First-principles data

- N at the Ru(0001)/Ti(0001) coincidence interface, most stable site, solute coverage 1 per 1.01 nm², surface-cell ratio 16:13, rotation angle 13.9°, Ti strain 2.2% and 2.2%: r²SCAN (remark: an idealized interface, with no sites tried inside the Ti) r_min(N–Ti) measured from the solute 1.90 angstrom, r_min(N–Ru) measured from the solute 2.22 angstrom, Voronoi cell volume of the N solute 10.2 Å³
- N at the coincidence interface of Rh(111) with Ti(0001), most stable site, one solute atom per 1.00 nm², matched at 16:13 surface cells, rotated by 13.9°, Ti strained by 1.6% and 1.6%: r²SCAN (remark: an idealized interface, with no sites tried inside the Ti; a lower, rearranged form isn't counted) r_min(N–Ti) measured from the solute 1.88 angstrom, Voronoi cell volume of the N solute 10.8 Å³